DFT results

Within DFT-HSE06, P on Si's site next to a vacancy of Si in zinc-blende SiGe (space group F-43m) (an ordered alloy, net spin 1 μB at charge 0 and 2 μB at charge -1) (remark: the spin is unsure; the same atoms are lower as another defect) is found to have a (0/-) acceptor level above the valence band of 0.48 eV and a (0/-) acceptor level below the conduction band of 0.61 eV.
A nearest-neighbor $\mathrm{C_{Si}}$–$\mathrm{V_{O}}$ pair in alpha-quartz silica (M$_{tot}$ = 0 μ_B at q = 0, M$_{tot}$ = 1 μ_B at q = -1, metastable state at q = 0) was studied in DD-r2SCAN (remark: it has rearranged away from the named sites), where its (0/-) acceptor level above the valence band equals 6.78 eV and its (0/-) acceptor level below the conduction band equals 3.80 eV.